DFT results

| Formula | Space group | System | Method | Remark | Result |
|---|---|---|---|---|---|
| Cu2GeSSe2 | Cmc21 | - | DFT-HSE06 | - | computed band gap 1.12 eV |
| Ti10PdPt | C2/m | - | DFT-r2SCAN | - | E_form -0.28 eV atom⁻¹ |
| Pb3Sn2Se5(11-20) | R-3m, #166 | 6.4 Å film | DFT-HSE06 | - | computed minimum direct band gap 0.278 eV |
| MgRh6SiAs3 | P-6m2, #187 | Cd at the Mg position (Cd_Mg), 25% Cd | r²SCAN-L | - | electronic DOS in a window of about ±0.4 eV centered on the Fermi energy 0.468 states/eV per atom |
| CsZnInP2 | C2/m, #12 | - | DFT-HSE06 | - | V/N 28.7 Å^3/atom |
| BaZn2Al5 | Immm, #71 | - | PET-MAD-S 1.6 (machine-learned potential) | - | G_VRH 40.21 GPa; E_VRH 99.53 GPa; Poisson's ratio (Voigt–Reuss–Hill average) 0.237; speed of sound (longitudinal, polycrystalline) 5.265 km/s; polycrystalline shear wave velocity 3.089 km/s; Debye temperature Θ_D from the average sound velocity 376.6 K |
| Nb14FePt | P4/mmm, #123 | neutral vacant Nb site (Va_Nb) (site 2 of 5), 32-atom cell, from the pure elements | BEEF-vdW | doubtful: it includes the strain energy of another functional's geometry | ΔE_f 2.65 eV |
| LaN2 | I4/mmm, #139 | - | DFT-PBEsol | - | E_form -0.99 eV atom⁻¹ |
| RhPt2B | Pmmn, #59 | neutral antisite Pt on the Rh sublattice (Pt_Rh), 32-atom cell | rev-vdW-DF2 | - | electronic DOS in a window of about ±0.4 eV centered on the Fermi energy 0.675 states/eV per atom |
| Li2TlAsS4 | I-42m, #121 | - | DFT-r2SCAN | - | lattice parameter along the a axis 6.634 Å; c-axis length 8.245 Å |
| HfTaS2Se2 | - | sheet | DFT-r2SCAN | doubtful | vacuum work function 4.91 eV |
| Sr2PdGa3 | P-6m2 | - | DFT-r2SCAN | - | lattice parameter along the a axis 4.327 Å; c-axis length 9.347 Å; density 5.378 g/cc; average distance from each atom to its closest neighbor 2.792 Å; min. internuclear distance 2.498 Å |